According to PBEsol, monoclinic CuNaRbP (P2_1/m) has a ΔEf of -0.30 eV per atom.
At the TM level, monoclinic AgTeI (C2/m) shows a harmonic mean of the directional hole effective masses of 2.053 mₑ.
At the rev-vdW-DF2 level, rhombohedral SiSbSe3 (R-3) shows a Voigt–Reuss–Hill shear modulus of 14.75 GPa, an aggregate Young's modulus Y (VRH) of 37.69 GPa, an elastic stiffness c11 of 75.58 GPa, an elastic stiffness c12 of 27.86 GPa, an elastic stiffness c13 of 13.09 GPa and an elastic stiffness c33 of 29.14 GPa.
According to optB88-vdW, LaIr4Ge6 (I-42m) (remark: doubtful: it includes the strain energy of another functional's geometry) has a ΔEf of -0.36 eV per atom.
At the PBEsol level, monoclinic Hf3C2 (C2/m) shows an electronic DOS in a window of about ±0.4 eV centered on the Fermi energy of 0.470 states/eV per atom.
At the evGW0@r2SCAN level, the As(N) defect in tetragonal ZnBa3N2O (P4/mmm) (on 1 of 8 sublattice sites) shows a calculated widest band gap in the vicinity of the Fermi level of 1.154 eV and a calculated energy separation between the highest filled and lowest empty states of 1.154 eV.
According to r²SCAN, the V(Si)^0 defect in monoclinic AlSrSiN3 (P2_1) (48-atom supercell) has a M_tot per cell of 4 Bohr magnetons and a largest local magnetic moment (spin contribution) of 0.673 Bohr magnetons.
According to r2SCANh, rhombohedral SrBa2Si3O9 (R-3m) has a calculated band gap of 5.74 eV.